Formula, Symmetry, Theory, Remark, Result
CuAl2O4, "I41/amd, #141", DFT-r2SCAN, the crystal is unstable, O2 release energy 0.84 eV per molecule
Cu4FeS10, "C2/m, #12", DFT-PBE, -, mean atomic volume 16.2 Å³/atom